First-principles data

Q: What does r2SCAN+rVV10 give for ZrO2:Ga (Pca2₁, 6.25% cation-site substitution, 1.56% of O sites vacant for charge balance) ((001) film, biaxial strain ε = -1%, one quasi-random cation arrangement in a Zr30Ga2O63 cell)?
A: The mean Ga bond length is 1.963 angstrom.